{"formula": "BaSrSb2H2", "sg": "P1", "xc": "DFT-LDA", "remark": "doubtful: it includes the strain energy of another functional's geometry", "mixing energy relative to BaSbH and SrSbH in the P1 structure [meV atom⁻¹]": 0.420}